DFT results

Within r²SCAN+rVV10, Na3Ca3GaSb4 [P63mc] is found to have a mean Bader charge (Na) of 0.80 e, a mean Bader charge (Ca) of 1.41 e, a mean Bader charge (Ga) of 0.20 e and a mean Bader charge (Sb) of -1.71 e.
RbF2 [I4/mmm] was studied in DFT-r2SCAN, where its mean Bader charge (Rb) equals 0.92 e and its mean Bader charge (F) equals -0.46 e.
Within DFT-r2SCAN, Ca4PuS5 [I4/mmm] is found to have a mean Bader charge (Ca) of 1.51 e, a mean Bader charge (Pu) of 1.52 e and a mean Bader charge (S) of -1.51 e.
Within DFT-r2SCAN, Ti4In2C [I41/amd] is found to have a mean Bader charge (Ti) of 1.19 e, a mean Bader charge (In) of -1.22 e and a mean Bader charge (C) of -2.30 e.